DFT results

compound; symmetry; system; theory; remark; result
Ba-Cu-Bi compound Ba2CuBi; #225; temperature: 300, bands: hse06, carriers: electrons, doping: 19; perturbation theory (r2SCAN); -; electronic permittivity, as AMSET was given it 22.7
LaSb3Te7Se2; #20; -; r2SCAN; -; volume 36 Å³ per atom
FeAl2TiN4 (iron aluminum titanium nitride); #156; wavelength: 555, thickness: 200; r2SCAN, for the best-conducting or the mean polarisation; above a zero of ε1 at 1.10 eV that is too damped to count; energy of the lowest plasmon for the best-conducting or the mean polarisation 22.34 eV
matlockite-type BiOCl; -; scheme: MBD-FI, parts: layers; HSE06+TS (on r2SCAN+rVV10's structures); -; exfoliation energy in HSE06+TS 17.2 meV/Å²